Computed values

formula	symmetry	case	functional	remark	activation energy for Ni-vacancy-mediated diffusion at equilibrium under Ni-rich conditions, referenced to the most stable site [eV]	activation energy for Ni-vacancy-mediated diffusion at equilibrium under Si-rich conditions, referenced to the most stable site [eV]
Ni3Si	Pm-3m	Rh solute, rich limits set by the pure elements or spontaneous vacancies, ignoring other compounds	RPBE on r2SCAN geometries	the same calculation in r2SCAN missed its lab check; this route is in doubt	2.38	1.82